Cs2Pt4SeS5 in No. 8 / PBEsol / volume 25.7 Å³ per atom
Au4Ag2Sn3 in No. 12 / rVV10 / density of states within about 0.2 eV of the Fermi level 0.306 states/eV per atom
HfTi3Co2Au2 in No. 8 / r²SCAN / density of states within about 0.4 eV of the Fermi level 0.754 states/eV per atom
Sr2FeCuP2 in No. 187 / WC (remark: not the ground state) / density of states within about 0.2 eV of the Fermi level 0.709 states/eV per atom / spin polarisation near the Fermi level -75.92 % / largest spin moment on one atom 2.363 μB
Cr4Ga in No. 87 / OFR2 / density of states within about 0.2 eV of the Fermi level 0.690 states/eV per atom
BaPbGa4O8 in No. 6, fixed BaPbAl4O8 cell / PBEsol / calculated smallest direct gap 3.396 eV
SrCd2As2 in No. 164, under uniaxial strain of -0.8% in the [0001] direction / TPSS / calculated smallest direct gap 0.246 eV
nickel chloride (NiCl2) in No. 14, fixed PdCl2 cell / MN15 / calculated band gap 4.60 eV [expt.: unstrained NiCl2 (R-3m): band gap = 4.7 eV]